DFT results

At the SOGGA level, GeNbF6 [Fm-3m, #225] shows a volume per atom of 18.4 Å³/atom.

According to r2SCAN, Ge7C [P-43m, #215] (-1.6% biaxial strain parallel to (111)) has a DOS within ~0.2 eV of E_F of 0.064 states/eV per atom, a strain energy per atom of 6.965 meV atom⁻¹ and a half-trace of the in-plane stress tensor (compression negative) of -3.537 GPa.

According to r2SCAN, In4SbTe3S [Cm, #8] has a volume per atom of 29.4 Å³/atom.

At the r2SCAN level, Au2Ni2SnBi [Cmcm, #63] shows a volume per atom of 18.4 Å³/atom.

According to r2SCAN, AgYTe2 [I-42d, #122] has a volume per atom of 37.1 Å³/atom.

At the LDA level, Mn6CN2 [P-31m, #162] (remark: doubtful: it relaxed to a cell whose proportions differ from the given one's by over 8%) shows a magnetic moment of 0.00 Bohr magnetons per atom.

At the PBEsol level, Hf6Zn7 [R-3m] shows a DOS within ~0.4 eV of E_F of 0.835 states/eV per atom, a polycrystalline shear modulus in the Voigt-Reuss-Hill approximation of 60.98 GPa, a Young's modulus (Voigt–Reuss–Hill average) of 156.6 GPa, an elastic stiffness c11 of 209.3 GPa, an elastic stiffness c12 of 85.65 GPa and an elastic stiffness c13 of 74.83 GPa.

At the PBEsol level, V2Ti3Si4 [P21/c, #14] shows a formation energy of -0.65 eV atom⁻¹.

According to r2SCAN, Ba2TlNbO6 [Fm-3m, #225] has a conduction-band effective mass of 0.33 m0.

At the r2SCAN level, CrMn2Co [Fm-3m, #225] (+1.6% biaxial strain parallel to (110)) shows a DOS within ~0.2 eV of E_F of 1.102 states/eV per atom, an average band velocity magnitude at E_F of 1.876 10⁵ m/s, a spin polarization around the Fermi energy of 65.36 %, a maximum atom-resolved spin moment of 3.410 Bohr magnetons, a μ_orb of the most magnetic element of 0.010 Bohr magnetons and a strain energy per atom of 0.328 meV atom⁻¹.

At the r2SCAN-L level, LuSiO [R-3m, #166] shows a conduction-band effective mass of 0.79 m0.

According to SevenNet-0 (machine-learned potential), RhNiCu3Al5 [P4mm, #99] (+1% biaxial strain parallel to (100)) has a strain energy per atom of 0.553 meV atom⁻¹ and a half-trace of the in-plane stress tensor (compression negative) of 0.625 GPa.

At the r2SCAN level, Ag2SiS3 [Cc, #9] (remark: doubtful) shows a directional harmonic mean hole mass ⟨1/m_h*⟩⁻¹ of 1.669 m0.

According to r2SCAN, Sr4Zn3Si [Pmm2] has a ρ of 3.898 g/cm3, a mean NN distance of 2.940 Å, a unit cell dimension a of 4.422 Å, a length of lattice vector b of 4.668 Å, a c-axis length of 11.86 Å and an average distance from the Zn site to its 2 nearest neighbors of 2.566 Å.

At the EAM (force field) level, Ta7Pd6 [R-3m, #166] shows a softest optical mode frequency at q = 0 (negative if unstable) of 28.24 cm^-1.

At the rev-vdW-DF2 level, tetradymite-type Bi2Se2Te (uniaxial [0001] strain of +2.4%) (remark: doubtful: two programs disagree under rev-vdW-DF2) shows a directional harmonic mean hole mass ⟨1/m_h*⟩⁻¹ of 0.234 m0.

According to PBEsol, AlNbO4 [P2/c] (remark: doubtful) has a directional harmonic mean hole mass ⟨1/m_h*⟩⁻¹ of 2.080 m0.

At the PBEsol level, LiAgAlInS4 [I-4, #82] shows a static dielectric constant ε_0 of 8.4.

According to PBEsol+D3(BJ), hydrogen bromide phase III [Cmc21, #36] (+1.2% biaxial strain parallel to (001)) has a conduction-band effective mass of 0.36 m0.

At the HSE06 level, SrGeBr6 [Fm-3m, #225] shows a calculated band-gap energy of 1.35 eV.

At the PBEsol level, W6Fe7 [R-3m, #166] (remark: doubtful) shows a volume per atom of 12.5 Å³/atom.

At the PBEsol level, hexagonal gadolinium sesquioxide [P-3m1, #164] (-1.6% biaxial strain parallel to (11-20)) shows a maximum atom-resolved spin moment of 6.777 Bohr magnetons, a strain energy per atom of 4.478 meV atom⁻¹ and a half-trace of the in-plane stress tensor (compression negative) of -3.043 GPa.

According to PBEsol, a freestanding sheet of ordered Sn0.5Ge0.5Se2 has an IP of 5.73 eV.

At the r2SCAN level, LiGeP [P63mc, #186] shows a conduction-band effective mass of 0.32 m0.